Simulation summary

When K₂Ge₂CS (P3m1, trigonal) (using the K₂Sn₂CS cell parameters) is calculated with PBEsol, the density of states within about 0.2 eV of the Fermi level is 0.597 states/eV per atom.
Measurements on HfSe2 (P-3m1) find a band gap of 1.13 eV (n-type). When 1T-HfSe₂ (P3̄m1, trigonal) is calculated with GW (G0W0 from PBE), the calculated band gap is 0.95 eV.